DFT results

Calculations on a Zn atom (bonded to 4 O; 2.91 Å from the defect) at interstitial H (charge -1; as H on metal; nearest metals Zn at 1.7 Å, Zn at 1.8 Å, Zn at 2.9 Å, In at 3.0 Å and Ga at 3.6 Å) in a-InGaZnO4 (low density, 5.24 g/cc) with HSE06 on r2SCAN geometries (remark: such values missed their lab check; a learned potential made the glass; usually not the lowest form at this charge; includes a lasting rearrangement of the glass) yield a C_Q (e²qQ/h) of ⁶⁷Zn of 24.1 MHz.
Calculations on the band of the antisymmetric Hf-Cl stretch of Cl bonded to Hf (one mode per cell) at the reacting site before the step O-HfCl3* + NH3 → O-HfCl2(NH2)* + HCl (earlier: HfCl4 binds at O-H and loses Cl as HCl) on α-cristobalite SiO2(101) surface with 4.9 single silanol groups per nm² (1.6 nm² cell) with PBEsol (remark: not checked against measurements; less sure, as it couples to atoms that were held) yield an integrated IR absorption intensity per cell, polarised along the surface normal of 5.1 km/mol.